amorphous InGaZnO4, O atom (bonded to 2 In, 1 Ga and 1 Zn; 3.47 Å from the defect) at an O vacancy holding two H (charge +2; as one H on metal and a hydroxyl; the missing O was bonded to 1 In, 1 Ga and 1 Zn; nearest metals Zn at 1.9 Å, Ga at 2.0 Å, In at 2.5 Å, Ga at 2.7 Å and Ga at 3.1 Å) by LAK on r²SCAN geometries (remark: such values missed their lab check; a learned potential made the glass) → quadrupole coupling C_Q of ¹⁷O -2.78 MHz